VASP (HSE06 single points, Freysoldt) gives Ti-doped HfO2 (isolated dopant, Δμ(O) = −3 eV) (remark: Fermi level 2 eV below the conduction edge) a formation energy of 0.329 eV. VASP (PBEsol, Makov-Payne) gives 3-fold coordinated VO with a neighboring Ge atom in ZrO2 for Δμ(O) = −3.75 eV (remark: Fermi level 2 eV below the conduction edge) a formation energy of 2.13 eV.